Simulation summary

Al3ZnRu2 (space group P4/mmm), lithium-on-zinc substitution, 1/4 substitution / rMS-RPBEl (remark: doubtful: it includes the strain energy of another functional's geometry) / substitutional energy 0.07 eV
AlAu2Zr3 (space group Fd-3m), molybdenum-on-zirconium substitution, 1/12 substitution / r²SCAN / substitutional energy 1.30 eV
rhombohedral AlBiO3 (space group R3c), chromium-on-bismuth substitution, 1/8 substitution / HSE (remark: doubtful: it includes the strain energy of another functional's geometry) / substitutional energy -1.31 eV
CsCl-type RuV, zinc-on-vanadium substitution, 1/16 substitution / GGA-PBEsol / substitutional energy -0.80 eV
Al7Co (space group P2/m), copper-on-aluminum substitution (site 2 of 5), 1/28 substitution / PET-OMat-S (machine-learned potential) / substitutional energy -0.20 eV
Al3Zr2 (space group Fdd2), titanium-on-zirconium substitution, 1/12 substitution / HSE / substitutional energy 0.64 eV
SnAuScS2Se (space group Cmcm), arsenic-on-selenium substitution, 1/6 substitution / r²SCAN / substitutional energy 1.47 eV
ordered Sn0.5Si3Ge2.5C (space group P1), arsenic-on-germanium substitution (site 1 of 5), 1/10 substitution / GGA-PBEsol / substitutional energy 0.27 eV
P-AlTi3C, germanium-on-titanium substitution, 1/24 substitution / r²SCAN / substitutional energy 3.13 eV
massicot (lead(II) oxide), sodium-on-lead substitution, 1/16 substitution / rVV10 / substitutional energy 0.66 eV
MgCN2 (space group Pnma), P substituting for N (site 2 of 2), 1 in 16 / SevenNet-0 (machine-learned potential) / substitutional energy 2.80 eV
Zn2RhTi3 (space group P4mm), lithium-on-zinc substitution (next to 1 Rh, 9 Ti and 4 Zn), 1/8 substitution / r²SCAN / substitutional energy 1.27 eV
Al2CuIr (space group Cmme), tin-on-aluminum substitution (12-fold site), 1/24 substitution / GGA-PBEsol / substitutional energy 2.32 eV
Sn2Co3Ti2 (space group R3m), iron-on-cobalt substitution (site 2 of 3), 1/12 substitution / r2SCAN+rVV10 (remark: doubtful: the run may have ended in a false, metastable or unconverged electronic or spin state) / substitutional energy 0.81 eV
In3AuNi2Y3 (space group P31m), scandium-on-yttrium substitution, 1/9 substitution / HSE / substitutional energy 0.33 eV
InAuHf (space group Cmcm), zinc-on-gold substitution, 1/10 substitution / BLYP (remark: doubtful: it includes the strain energy of another functional's geometry) / substitutional energy 0.89 eV